We ran r2SCAN+rVV10 on antipolar orthorhombic (Pbca) HfO2 with N on 3.12% of the anion sites and F on 3.12% of the anion sites (fully relaxed Hf32O60N2F2 supercell) and found that its average AIM (Bader) charge of Hf is 2.72 e, its average AIM (Bader) charge of O is -1.37 e, its average AIM (Bader) charge of F is -0.82 e and its average AIM (Bader) charge of N is -1.73 e. When HfO2 in the polar orthorhombic Pca2_1 structure with S substituted on 1.56% of the anion sites (fully relaxed Hf32O63S supercell) is calculated with r2SCAN+rVV10, the average AIM (Bader) charge of Hf is 2.72 e, the average AIM (Bader) charge of O is -1.36 e and the average AIM (Bader) charge of S is -1.15 e. When antipolar Pbca-Hf0.5Zr0.5O2 with 1.56% O-site vacancies that are not charge-compensated (εxx = εyy = 0% referred to the polar phase's (111) plane, this phase's own lowest-energy orientation, one SQS realization, Hf16Zr16O63) is calculated with r2SCAN+rVV10, the average AIM (Bader) charge of Hf is 2.73 e, the average AIM (Bader) charge of Zr is 2.61 e and the average AIM (Bader) charge of O is -1.36 e. We ran r2SCAN+rVV10 on antipolar orthorhombic (Pbca) Hf0.5Zr0.5O2 with S on 6.25% of the anion sites (unstressed, disorder represented by a single Hf16Zr16O60S4 quasirandom cell) and found that its average AIM (Bader) charge of Hf is 2.69 e, its average AIM (Bader) charge of Zr is 2.67 e, its average AIM (Bader) charge of O is -1.35 e and its average AIM (Bader) charge of S is -1.14 e. When o-Hf0.5Zr0.5O2 (Pca2₁, polar) (εxx = εyy = +2% referred to the polar phase's (011) plane, this phase's own lowest-energy orientation, one SQS realization, Hf16Zr16O64) is calculated with r2SCAN+rVV10, the average AIM (Bader) charge of Hf is 2.73 e, the average AIM (Bader) charge of Zr is 2.69 e and the average AIM (Bader) charge of O is -1.36 e.